| Formula | Space group | Theory | Result | measured |
|---|---|---|---|---|
| orthorhombic Ti<sub>6</sub>FeZn<sub>5</sub> | Immm, #71 | DFT-r2SCAN | density of states at the Fermi energy 0.55 per eV per atom | - |
| Rb2SnSb2Se6 | P-3 | r2SCAN+rVV10 | splitting of the top two valence bands 0.15 eV | - |
| trigonal LaYPt<sub>2</sub>Ga<sub>2</sub> | P-3m1, #164 | DFT-r2SCAN | Fermi-level DOS including spin-orbit effects 0.64 per eV per atom | - |
| orthorhombic CuMnCrS<sub>4</sub> | Imma, #74 | DFT-r2SCAN | resistivity × MFP, worst axis 103 ×10⁻¹⁶ Ω m²; spin polarisation of the current 99 % | - |
| Sr3Ge2B6O16 | P-1 | DFT-r2SCAN | shear modulus 51.0 GPa; Young's modulus of elasticity 129 GPa; Poisson ratio 0.27; density 4.10 g/cm³; modulus of hydrostatic compression 89.3 GPa; universal elastic anisotropy index 0.84 | - |
| rhombohedral CsNF<sub>6</sub> | R-3m, #166 | DFT-r2SCAN | V<sub>zz</sub>(Cs) 5.00 ×10²¹ V/m²; η<sub>Q</sub>(Cs) 0.00; magnitude of C<sub>Q</sub>(Cs) 0.414 MHz; position of the highest-frequency peak in the cesium NQR spectrum 0.089 MHz; V<sub>zz</sub>(N) -0.035 ×10²¹ V/m²; η<sub>Q</sub>(N) 0.00 | - |
| orthorhombic Ba<sub>3</sub>Ag<sub>2</sub>In<sub>9</sub> | Immm, #71 | DFT-r2SCAN | PDOS(E<sub>F</sub>) of barium 5d orbitals per eV per atom of Ba 0.34; PDOS(E<sub>F</sub>) of silver 4d orbitals per eV per atom of Ag 0.035; PDOS(E<sub>F</sub>) of indium 5s orbitals per eV per atom of In 0.044; PDOS(E<sub>F</sub>) of indium 5p orbitals per eV per atom of In 0.24 | - |
| antifluorite Rb2S | Fm-3m | r2SCAN+rVV10 | energy above the ground-state hull 0.0 meV atom⁻¹; cohesive energy 2.81 eV/atom; density 2.95 g/cm³ | cohesive energy = 2.75 eV per atom (heats of formation), density = 2.912 g/cm³ (given as specific gravity) |
| LaRhAg | Cmcm | DFT-r2SCAN | resistivity × MFP, worst axis 28.8 ×10⁻¹⁶ Ω m² | - |
| triclinic HgInAlTe<sub>2</sub>Se<sub>2</sub> | P1, #1 | r2SCAN+rVV10 | volume per atom 30.2 A^3/atom | - |
| orthorhombic Mn<sub>5</sub>B<sub>6</sub> | Cmmm, #65 | DFT-r2SCAN | plasma energy 3.41 eV; rms electron group velocity at E<sub>F</sub> 3.52 ×10⁵ m/s; figure of merit ρ<sub>0λ</sub> 16.0 ×10⁻¹⁶ Ω m²; plasma frequency along the direction where it is lowest 2.64 eV; plasma frequency along the direction where it is highest 3.82 eV; ρ × λ (best axis) 12.8 ×10⁻¹⁶ Ω m² | - |
| monoclinic InTeS | P2<sub>1</sub>/c, #14 | r2SCAN+rVV10 | shear modulus 16.1 GPa; Young's modulus of elasticity 42.1 GPa; Poisson ratio 0.31; density 5.50 g/cm³; modulus of hydrostatic compression 35.9 GPa; universal elastic anisotropy index 2.4 | - |